DFT results

r2SCAN + harmonic transition-state theory predicts that a normal Si-Si bond close to the Si(001)/SiO₂ interface in model 2 (1.9 Å into the Si from interface 1, total charge 0, reaction: Si-Si + H2 → Si-H + H-Si) (remark: one path at one site in one model; only H's modes are counted; no tunnelling; not checked against measurements) has a hydrogen/deuterium rate ratio of the forward reaction at 125 °C of 2.5, a hydrogen/deuterium rate ratio of the forward reaction at 400 °C of 2.2, a hydrogen/deuterium rate ratio of the back reaction at 125 °C of 2.8 and a hydrogen/deuterium rate ratio of the back reaction at 400 °C of 1.9.

r2SCAN + harmonic transition-state theory gives a Si dangling bond (backed by three C) near the interface of SiO2 on the polar faces of 4H-SiC (0.8 Å into the 4H-SiC from interface 1, the Si face, (0001), of 4H-SiC against SiO2, total charge 0, reaction: Si• + HF → Si-F + H) (remark: one path at one site in one model; the released atom ends up bonded, not free; more than one step, with one saddle converged; only H's modes are counted; no tunnelling; not checked against measurements) a hydrogen/deuterium rate ratio of the forward reaction at 125 °C of 5.6, a hydrogen/deuterium rate ratio of the forward reaction at 400 °C of 2.8, a hydrogen/deuterium rate ratio of the back reaction at 125 °C of 3.1 and a hydrogen/deuterium rate ratio of the back reaction at 400 °C of 2.0.